Calculated properties

When the gas-phase dissociation Rh(MeCp)(C2H4) → Rh(MeCp) + C2H4 is calculated with ωB97M-V//ωB97X-D3(BJ) (remark: not checked against measurements), the 0 K bond dissociation energy is 1.77 eV. We ran LAK on r2SCAN geometries on an O atom (neighbours Ga at 1.96 Å (which has 3 O), In at 2.15 Å (4 O), In at 2.23 Å (5 O), In at 2.35 Å (6 O); 2.56 Å from the defect) at an O vacancy holding one H (charge 0; as H on metal; the missing O was bonded to 3 In and 1 Ga; nearest metals Ga at 1.6 Å, In at 2.3 Å, In at 2.5 Å, In at 3.6 Å and Ga at 3.8 Å) in amorphous In-Ga-Zn-O (In:Ga:Zn = 3:1:1) (remark: not checked against measurements; a learned potential made the glass; it may ionize in a larger cell; this form is never the stable one in HSE06) and found that its ¹⁷O isotropic hfcc is -120 MHz, its ¹⁷O hyperfine tensor eigenvalue closest to zero is -109 MHz, its intermediate-magnitude principal value of the ¹⁷O hyperfine tensor is -109 MHz and its ¹⁷O HFC tensor principal value of greatest magnitude is -143 MHz. We ran LAK ΔSCF on r2SCAN geometries on a Ga atom (neighbours O at 1.81, 1.83, 1.86 and 1.90 Å; nearest metal Zn at 2.93 Å; 3.64 Å from the defect) at interstitial H (charge +1; as a hydroxyl; nearest metals In at 2.6 Å, In at 2.7 Å, Ga at 3.0 Å, Ga at 3.0 Å and Zn at 3.4 Å) in a-InGaZnO4 (remark: not checked against measurements; a learned potential made the glass; without the cell's charged background, about 0.2 eV higher per unit of positive charge) and found that its gallium 2p core-level binding energy minus its mean value in the film without defects is -0.11 eV. We ran ωB97M-V//PBE0-D3(BJ) on the gas-phase reaction P(NEt2)3 → PH(NEt2)2 + EtN=CHMe (remark: not checked against measurements) and found that its ΔrH(298 K) is 92.7 kJ/mol, its reaction free energy at 298 K and 1 bar is 29 kJ/mol, its reaction free energy at 500 K and 1 bar is -16 kJ/mol and its reaction free energy at 700 K and 1 bar is -61 kJ/mol. We ran r²SCAN on Ga migration by the vacancy mechanism in Al3Sc in Pm-3m (on Al's site, paired with a vacancy of Al) and found that its QTAIM (Bader) net atomic charge of Ga at the saddle point is -0.99 e, its transition-state gallium magnetic moment is 0.0 Bohr magnetons, its defect relaxation volume in the saddle-point configuration is 2.1 Å^3, its minimum Ga-Al distance at the transition state is 2.85 Å and its minimum Ga-Sc distance at the transition state is 2.87 Å. We ran a collision-limit estimate on ωB97M-V//PBE0-D3(BJ) on the gas-phase reaction BiH2(vinyl) → BiH2 + vinyl (remark: not checked against measurements) and found that its maximum possible log10 k∞ at 200 °C, k∞ in s⁻¹ is -7.3, its maximum possible log10 k∞ at 300 °C, k∞ in s⁻¹ is -2.8 and its maximum possible log10 k∞ at 400 °C, k∞ in s⁻¹ is 0.3. We ran scalar-relativistic r2SCAN on the titanium–antimony neutral-atom pair in isolation (lowest-energy electronic solution found, interaction potential in units of the bare nucleus–nucleus Coulomb energy) (remark: not checked against measurements) and found that its screening function at r = 0.25 Å is 0.177, its screening function at r = 0.3 Å is 0.137, its screening function at r = 0.35 Å is 0.108, its screening function at r = 0.4 Å is 0.0863, its screening function at r = 0.45 Å is 0.0704 and its screening function at r = 0.5 Å is 0.0583. We ran PW6B95-D3(BJ)//ωB97X-D3(BJ) on the gas-phase protolysis SiH2Cl2 + (CH3)3CNH2 → SiH2ClNHC(CH3)3 + HCl (remark: the same calculation in ωB97M-V missed its lab check on activation energies; the saddle lies below the separated products) and found that its H(TS) − H(separated reactants) at 298 K on the singlet (S = 0) surface is 15.8 kJ/mol. We ran r²SCAN on Cu on Ti's site in Pb2ZrTiO6 in R3m (remark: this charge state isn't settled) and found that its minimum Cu–O interatomic distance in charge state +1 is 1.92 Å, its off-centre displacement of the Cu atom at charge +1 is 0.30 Å, its minimum Cu–O interatomic distance in charge state -1 is 1.99 Å, its off-centre displacement of the Cu atom at charge -1 is 0.09 Å, its minimum Cu–O interatomic distance in charge state -2 is 1.97 Å and its off-centre displacement of the Cu atom at charge -2 is 0.06 Å. We ran ωB97X-D3(BJ) on the reactant complex of the gas-phase reaction Mo(cyclo[CH2CHCHCHCHCHCH])(CO)2 + SiH3OH → MoH(cyclo[CH2CHCHCHCHCHCH])(OSiH3)(CO)2 (singlet; second reactant: a molecular model of a lone silanol, in its smallest model; surface modeled: silica) and found that its Mayer bond order (MBO) of the additional C–Si bond linking the reactants is 0.12 and its Hirshfeld charge of the first reactant fragment is 0.21 e. We ran PBE0-D3(BJ) on r2SCAN+rVV10 geometries on the reaction Si-O + HF → Si-F + H-O of one molecule with one Si-O bond in amorphous SiOₓ with x = 1.75 (modelled as Si40O70) (at one 1.62 Å bond picked as typical, with the attacked Si bonded to 4 O, and the leaving O to 2 Si at an angle of 125° to the bond) (remark: the glass is a bond-switching model; the attacked bond doesn't fully break) and found that its calculated zone-center band gap of the transition-state supercell is 6.75 eV and its calculated product-state energy gap of the cell at the Gamma point is 6.66 eV. When electron-impact ion-pair formation from gas-phase VOF2 giving VOF⁺ and F⁻ is calculated with B2GP-PLYP-D3(BJ)//ωB97X-D3(BJ) (remark: not checked against measurements), the thermochemical threshold at 0 K is 10.95 eV.